Simulation summary

* 2H-MoS$_{2}$ (space group P63/mmc) doped with 2.3×10²¹ cm⁻³ fluorine occupying 6.25% of the sulfur sites, bulk layered crystal, periodic array of neutral dopants, at the undoped r2SCAN+rVV10 lattice, site symmetry m: r2SCAN+rVV10 (remark: not checked against measurements; another form is close in energy, and other methods may prefer it) average bond length around F 2.314 Å, smallest first-neighbour distance around fluorine 2.156 Å, longest F nearest-neighbor bond length 2.629 Å, off-centre displacement of fluorine 0.34 Å, spin magnetic moment per dopant atom 1 μ_B, average nearest-neighbor distance of the replaced atom in the undoped crystal 2.405 Å